First-principles data

LDA+U predicts that KRbMnF5 (Pmmm) has a volume of 16.2 Å³ per atom. HSE06 predicts that a neutral tin antisite on the copper site (Sn_Cu) in PdCuSn (I4/mmm) (30-atom cell, chemical potentials of the pure elements) (remark: doubtful: it includes the strain energy of another functional's geometry) has a formation energy of 0.22 eV.